DFT results

r2SCAN gives TaYSe4 (C2/c) a crystallographic density D_x of 6.494 g/cm3, a mean distance to the closest neighbouring atom of 2.564 Å, a lattice constant a of 8.201 Å, a length of lattice vector b of 14.18 Å, a c lattice constant of 6.408 Å and a lattice parameter β (conventional cell) of 126.5 deg.